DFT results

When PtCuZn2 (space group I4/mmm) is calculated with r2SCAN, the platinum 5d occupation number per atom is 9.4, the occupied Pt 5d band center relative to the Fermi level is -3.71 eV, the copper 3d occupation number per atom is 9.8, the occupied Cu 3d band center relative to the Fermi level is -3.26 eV, the zinc 3d occupation number per atom is 10 and the occupied Zn 3d band center relative to the Fermi level is -7.74 eV.
When 6H-perovskite LiBa3Os2O9 is calculated with r2SCAN, the barium 5p occupation number per atom is 5.9, the occupied Ba 5p band center relative to the Fermi level is -11.94 eV, the osmium 5d occupation number per atom is 5.2, the occupied Os 5d band center relative to the Fermi level is -5.19 eV, the oxygen 2p occupation number per atom is 5.0 and the occupied O 2p band center relative to the Fermi level is -3.67 eV.
We ran r2SCAN on Sr2CuAu4Ge3 (space group P-4m2) and found that its copper 3d occupation number per atom is 9.8, its occupied Cu 3d band center relative to the Fermi level is -2.42 eV, its gold 5d occupation number per atom is 9.6, its occupied Au 5d band center relative to the Fermi level is -5.11 eV, its germanium 4s occupation number per atom is 1.7 and its occupied Ge 4s band center relative to the Fermi level is -8.69 eV.
When tetragonal titanium palladium antimonide Ti2PdSb (space group P4/mmm) is calculated with r2SCAN, the antimony 5p occupation number per atom is 3.7 and the occupied Sb 5p band center relative to the Fermi level is -4.38 eV.
When Mo2NiB2 (space group P4/mbm) is calculated with r2SCAN, the molybdenum 4d occupation number per atom is 5.2, the occupied Mo 4d band center relative to the Fermi level is -3.61 eV, the nickel 3d occupation number per atom is 8.7, the occupied Ni 3d band center relative to the Fermi level is -2.65 eV, the boron 2p occupation number per atom is 2.5 and the occupied B 2p band center relative to the Fermi level is -4.88 eV.
When tetragonal Mn-Fe-Ni compound Mn2FeNi (space group I-4m2) is calculated with r2SCAN, the manganese 3d occupation number per atom is 5.7, the occupied Mn 3d band center relative to the Fermi level is -3.05 eV, the iron 3d occupation number per atom is 6.7, the occupied Fe 3d band center relative to the Fermi level is -2.76 eV, the nickel 3d occupation number per atom is 8.8 and the occupied Ni 3d band center relative to the Fermi level is -2.28 eV.
We ran r2SCAN on cubic Nb-Fe-In compound Nb6FeIn (space group Pm-3) and found that its indium 5p occupation number per atom is 2.3 and its occupied In 5p band center relative to the Fermi level is -2.76 eV.
When K3SrMg2Cl9 (space group P-3m1) is calculated with r2SCAN+rVV10, the potassium 3p occupation number per atom is 6.0, the potassium 3p band centre (filled states only, valence band top at zero) is -11.78 eV, the chlorine 3p occupation number per atom is 5.8 and the chlorine 3p band centre (filled states only, valence band top at zero) is -1.28 eV.
When tetragonal Nb-Rh-Cu compound NbRh2Cu (space group P4/mmm) is calculated with r2SCAN, the niobium 4d occupation number per atom is 4.1, the occupied Nb 4d band center relative to the Fermi level is -3.80 eV, the rhodium 4d occupation number per atom is 8.3, the occupied Rh 4d band center relative to the Fermi level is -3.31 eV, the copper 3d occupation number per atom is 9.7 and the occupied Cu 3d band center relative to the Fermi level is -3.32 eV.
When Nd2Si2O7 (space group P21/c) is calculated with r2SCAN, the neodymium 5d occupation number per atom is 1.1, the neodymium 5d band centre (filled states only, valence band top at zero) is -2.84 eV, the silicon 3p occupation number per atom is 0.9, the silicon 3p band centre (filled states only, valence band top at zero) is -4.07 eV, the oxygen 2p occupation number per atom is 5.0 and the oxygen 2p band centre (filled states only, valence band top at zero) is -2.40 eV.
When V2Cr2Al (space group R-3m) is calculated with r2SCAN, the vanadium 3d occupation number per atom is 3.9, the occupied V 3d band center relative to the Fermi level is -1.23 eV, the chromium 3d occupation number per atom is 5.2, the occupied Cr 3d band center relative to the Fermi level is -1.57 eV, the aluminum 3p occupation number per atom is 2.6 and the occupied Al 3p band center relative to the Fermi level is -2.59 eV.
When C5H9ClN6O2 (space group P21) is calculated with r2SCAN+rVV10, the nitrogen 2p occupation number per atom is 3.4, the nitrogen 2p band centre (filled states only, valence band top at zero) is -5.49 eV, the chlorine 3p occupation number per atom is 5.7 and the chlorine 3p band centre (filled states only, valence band top at zero) is -1.03 eV.
We ran r2SCAN on tetragonal Nb-Ga-Al compound NbGa2Al (space group I-4m2) and found that its niobium 4d occupation number per atom is 4.7, its occupied Nb 4d band center relative to the Fermi level is -2.53 eV, its gallium 4s occupation number per atom is 1.0, its occupied Ga 4s band center relative to the Fermi level is -7.02 eV, its gallium 4p occupation number per atom is 2.0 and its occupied Ga 4p band center relative to the Fermi level is -4.22 eV.
When La11Rh4In9 (space group Cmmm) is calculated with r2SCAN, the indium 5s occupation number per atom is 1.2, the occupied In 5s band center relative to the Fermi level is -5.42 eV, the indium 5p occupation number per atom is 2.0 and the occupied In 5p band center relative to the Fermi level is -1.60 eV.
We ran r2SCAN+U on monoclinic rubidium barium plutonium oxide RbBa2PuO6 (space group P21/c) and found that its plutonium 5f occupation number per atom is 4.7, its plutonium 5f band centre (filled states only, valence band top at zero) is -1.64 eV, its oxygen 2p occupation number per atom is 4.8 and its oxygen 2p band centre (filled states only, valence band top at zero) is -1.65 eV.
We ran r2SCAN on monoclinic Ti4GeSb7 (space group Pm) and found that its titanium 3d occupation number per atom is 3.0, its occupied Ti 3d band center relative to the Fermi level is -1.77 eV, its germanium 4s occupation number per atom is 1.5, its occupied Ge 4s band center relative to the Fermi level is -8.43 eV, its germanium 4p occupation number per atom is 2.8 and its occupied Ge 4p band center relative to the Fermi level is -3.61 eV.
When rhombohedral cesium potassium copper antimonide Cs4KCuSb2 (space group R-3m) is calculated with r2SCAN+rVV10, the antimony 5s occupation number per atom is 1.8, the antimony 5s band centre (filled states only, valence band top at zero) is -7.82 eV, the antimony 5p occupation number per atom is 4.7 and the antimony 5p band centre (filled states only, valence band top at zero) is -0.91 eV.
When monoclinic Sc4SeS4 (space group C2/m) is calculated with r2SCAN, the scandium 3d occupation number per atom is 1.8, the selenium 4p occupation number per atom is 4.8, the occupied Se 4p band center relative to the Fermi level is -5.10 eV, the sulfur 3p occupation number per atom is 4.8 and the occupied S 3p band center relative to the Fermi level is -4.57 eV.
When monoclinic yttrium silver bismuth selenide Y2Ag3BiSe6 (space group C2/m) is calculated with r2SCAN, the selenium 4p occupation number per atom is 4.8 and the selenium 4p band centre (filled states only, valence band top at zero) is -2.68 eV.
When Zn2Sn3O8 (space group C2/m) is calculated with r2SCAN, the zinc 3d occupation number per atom is 10, the zinc 3d band centre (filled states only, valence band top at zero) is -4.20 eV, the tin 5s occupation number per atom is 0.7, the tin 5s band centre (filled states only, valence band top at zero) is -6.40 eV, the tin 5p occupation number per atom is 0.9 and the tin 5p band centre (filled states only, valence band top at zero) is -3.80 eV.
When monoclinic Er2Te4O11 (space group C2/c) is calculated with r2SCAN, the oxygen 2p occupation number per atom is 5.0 and the oxygen 2p band centre (filled states only, valence band top at zero) is -2.68 eV.
We ran r2SCAN+U on triclinic MgMn2Fe2(PO4)4 (space group P1) and found that its oxygen 2p occupation number per atom is 5.1 and its oxygen 2p band centre (filled states only, valence band top at zero) is -4.65 eV.
When trigonal zinc manganese selenide Zn4MnSe5 (space group P3m1) is calculated with r2SCAN, the zinc 3d occupation number per atom is 10, the zinc 3d band centre (filled states only, valence band top at zero) is -6.77 eV, the manganese 3d occupation number per atom is 5.3, the manganese 3d band centre (filled states only, valence band top at zero) is -2.75 eV, the selenium 4p occupation number per atom is 5.2 and the selenium 4p band centre (filled states only, valence band top at zero) is -2.83 eV.
We ran r2SCAN+rVV10 on monoclinic C11H16Cl2N2OPd (space group C2) and found that its carbon 2p occupation number per atom is 2.8, its carbon 2p band centre (filled states only, valence band top at zero) is -5.10 eV, its oxygen 2p occupation number per atom is 4.4, its oxygen 2p band centre (filled states only, valence band top at zero) is -4.02 eV, its chlorine 3p occupation number per atom is 5.5 and its chlorine 3p band centre (filled states only, valence band top at zero) is -1.81 eV.